First-principles data

formula	case	theory	remark	result
interstitial N at the metastable form of the coincidence interface of C54 TiSi2(001) with N-terminated TiN(111)	1.38 nm² per solute atom, 7:19 coincidence of surface unit cells, 4.2° in-plane rotation, strain in TiN of -3.1% and -3.6%, a-axis shortest and c-axis longest	DFT-r2SCAN	not checked against measurements; an idealized interface, with no sites tried inside the TiN; the clean interface may be only metastable	energy of the solute at its most stable segregation site minus that at an interstitial site in bulk TiSi₂ -1.80 eV
interstitial F at the coincidence interface of C54 TiSi2(001) with two sheets of graphene	one solute atom per 0.59 nm², matched at 1:4 surface cells, rotated by 0.1°, graphene strained by -2.8% and -3.4%, with a the shortest axis and c the longest	RPBE+D4	not checked against measurements; an idealized interface, with no sites tried inside the graphene	energy of the solute at its most stable segregation site minus that at an interstitial site in bulk TiSi₂ -4.02 eV
interstitial C at the coincidence interface of C54 TiSi2(001) with bcc Ta(110)	area per solute atom 1.18 nm², surface unit cell ratio 6:15, rotation angle 10.7°, Ta strain 1.6% and 0.2%, axis convention a < b < c	DFT-PBEsol	not checked against measurements; an idealized interface, with no sites tried inside the Ta	energy of the solute at its most stable segregation site minus that at an interstitial site in bulk TiSi₂ -3.04 eV
interstitial O at the coherent interface of C54 TiSi2(001) with O-terminated α-quartz SiO2(0001)	most stable interstitial site, one solute atom per 0.59 nm², matched at 1:1 surface cells, rotated by 0.1°, SiO2 strained by -2.9% and -3.4%, with a the shortest axis and c the longest	DFT-r2SCAN	not checked against measurements; an idealized interface, with no sites tried inside the SiO2	ΔE for moving the solute from an interstitial site in bulk TiSi₂ to the segregation site (negative = downhill) -2.89 eV
interstitial H at the coincidence interface of C54 TiSi2(001) with Ru(0001)	most stable interstitial site, one solute atom per 0.79 nm², matched at 1:3 surface cells, rotated by 29.9°, Ru strained by 2% and 1.4%, with a the shortest axis and c the longest	DFT-r2SCAN	not checked against measurements; an idealized interface, with no sites tried inside the Ru	ΔE for moving the solute from an interstitial site in bulk TiSi₂ to the segregation site (negative = downhill) -0.10 eV